At the DFT-r2SCAN level, MgAg6Ge [P4/mmm] shows a ⟨ε$_2$^inter⟩ (800–2500 nm) of 41.

At the DFT-r2SCAN level, IrRuSi$_2$Sr$_2$ [P$\bar{4}$m2] shows a ⟨ε$_2$^inter⟩ (800–2500 nm) of 16.

At the DFT-r2SCAN level, Zr2MoPd [P4/mmm] shows a ⟨ε$_2$^inter⟩ (800–2500 nm) of 46.

According to DFT-r2SCAN, AgOSc$_3$ [I4/mcm] has a ⟨ε$_2$^inter⟩ (800–2500 nm) of 23.

According to DFT-r2SCAN, TiZnSn [Cmmm] has a ⟨ε$_2$^inter⟩ (800–2500 nm) of 29.

At the DFT-r2SCAN level, Mn$_3$RuTi$_4$ [Pmmm] shows a ⟨ε$_2$^inter⟩ (800–2500 nm) of 39.

At the DFT-r2SCAN level, AuCuPd [Cmcm] shows a ⟨ε$_2$^inter⟩ (800–2500 nm) of 21.

At the DFT-r2SCAN level, AsHfPZr [P6$_3$mc] shows a ⟨ε$_2$^inter⟩ (800–2500 nm) of 34.

According to DFT-r2SCAN, CaRhSi4 [C2/m] has a ⟨ε$_2$^inter⟩ (800–2500 nm) of 20.

According to DFT-r2SCAN, InLa$_2$Pd$_3$Si$_4$ [P$\bar{4}$m2] has a ⟨ε$_2$^inter⟩ (800–2500 nm) of 23.

According to DFT-r2SCAN, CrCoGe [P63/mmc] has a ⟨ε$_2$^inter⟩ (800–2500 nm) of 30.

According to DFT-r2SCAN, La3Rh2Cu4 [C2/m] has a ⟨ε$_2$^inter⟩ (800–2500 nm) of 31.